Calculated properties

Calculations on gaseous Si(CF3)3 (name: tris(trifluoromethyl)silicon) with binary-encounter-Bethe (BEB) theory on G0W0 levels//ωB97X-D3(BJ) (remark: not checked against measurements) yield a total electron-impact ionization cross section at 12 eV of 0.0724 Å², a total electron-impact ionization cross section at 15 eV of 0.416 Å², a total electron-impact ionization cross section at 20 eV of 2.23 Å², a total electron-impact ionization cross section at 30 eV of 7.38 Å², a total electron-impact ionization cross section at 50 eV of 13.3 Å² and a total electron-impact ionization cross section at 70 eV of 15.9 Å².
Calculations on gaseous SbO2(OH) (name: hydroxodioxoantimony) with binary-encounter-Bethe (BEB) theory on G0W0 levels//ωB97X-D3(BJ) (remark: not checked against measurements) yield a total electron-impact ionization cross section at 12 eV of 0.0515 Å², a total electron-impact ionization cross section at 15 eV of 0.880 Å², a total electron-impact ionization cross section at 20 eV of 2.72 Å², a total electron-impact ionization cross section at 30 eV of 5.44 Å², a total electron-impact ionization cross section at 50 eV of 8.00 Å² and a total electron-impact ionization cross section at 70 eV of 8.78 Å².
Calculations on gaseous CoOBr (name: bromooxocobalt) with binary-encounter-Bethe (BEB) theory on G0W0 levels//ωB97X-D3(BJ) (remark: not checked against measurements) yield a total electron-impact ionization cross section at 12 eV of 0.284 Å², a total electron-impact ionization cross section at 15 eV of 1.49 Å², a total electron-impact ionization cross section at 20 eV of 3.44 Å², a total electron-impact ionization cross section at 30 eV of 6.00 Å², a total electron-impact ionization cross section at 50 eV of 8.19 Å² and a total electron-impact ionization cross section at 70 eV of 8.76 Å².